## Mo2O11V2 (Pmn21)
r2SCAN+U results
magnetization M: 0.00 μB/atom

## ordered MgTe0.8Se0.2 (P3m1)
r2SCAN+rVV10 results
volumetric mass density: 3.71 g cm⁻³
energy relative to competing phases: 19 meV per atom
cohesive energy: 3.28 eV per atom